## CH3CH2I* → CH2CH2I* + H* on Ir(111) at a MeCp precoverage of 1.9 nm⁻², 1.61 nm² cell
r2SCAN+rVV10//rev-vdW-DF2 results
remark: the same calculation in rev-vdW-DF2 missed its lab check on clean surfaces' barriers; any barrier to entering the layer is left out; further bonds break past the saddle
transition-state energy relative to the gas-phase reactant: -0.77 eV

## reaction Rh(CH2CHCHCH2)(Cp)* → Rh(CH2CHCHCH2)* + (Cp)* on Rh(111) precovered with 7.6 CO per nm², 1.57 nm² cell
r2SCAN+rVV10//rev-vdW-DF2 results
remark: the same calculation in rev-vdW-DF2 missed its lab check on clean surfaces' barriers; the slab's lower magnetic state isn't used
transition-state energy relative to the gas-phase reactant: -3.02 eV
change in transition-state energy from the clean surface, with both energies relative to the gas: 0.26 eV

## splitting of surface-bound CH3OH into surface-bound CH3O and one H adatom on Mo(321) with C6H5C2H5 preadsorbed at an areal density of 1.2 nm⁻², 1.67 nm² cell, PhEt: ethylbenzene
optB88-vdW//rev-vdW-DF2 results
remark: the same calculation in rev-vdW-DF2 missed its lab check on clean surfaces' barriers; any barrier to entering the layer is left out
transition-state energy relative to the gas-phase reactant: -0.70 eV

## the reaction Ru(MeCp)2* → Ru(MeCp)* + (MeCp)* on Ru(0001) precovered with 7.5 CO per nm², 1.59 nm² cell
RPBE//rev-vdW-DF2 results
remark: any barrier to entering the layer is left out
transition-state energy relative to the gas-phase reactant: 3.04 eV